Simulation summary

With RPBE, we obtain for CuAu-type In0.5Ga0.5P a mixing energy relative to InP and GaP in the F-43m structure of 21.22 meV/atom.